Q: What does r²SCAN+rVV10 give for BaAlGeH (P3m1)?
A: The magnetic moment is 0.00 Bohr magnetons per atom.

Q: What does DFT-r2SCAN give for Ti5Sn2C4 (R-3m, #166)?
A: The magnetic moment is 0.00 Bohr magnetons per atom.